Simulation summary

| compound | symmetry | theory | Drude plasma energy (mean over directions) [eV] | resistivity times mean free path, ρλ (mean over directions) [10⁻¹⁶ Ω m²] | experiment |
|---|---|---|---|---|---|
| Pd (palladium) | Fm-3m, no. 225 | r²SCAN+rVV10 | 7.373 | 4.390 | plasma energy = 5.67 eV (from infrared Drude fit, optical) |